Simulation summary

molybdenite (MoS2) (space group P63/mmc, #194), pair made of Se substituting for S and F substituting for S (SeS–FS), 2H polytype, at the measured lattice, charge +1, atom: Mo with 1 F at 2.21 Å, 4 S at 2.38 to 2.39 Å and 1 Se at 2.51 Å, 2.2 Å from the defect by HSE06 ΔSCF on r2SCAN geometries (remark: such values missed their lab check, which had only other elements) → change in molybdenum 3d binding energy from its perfect-crystal value 0.65 eV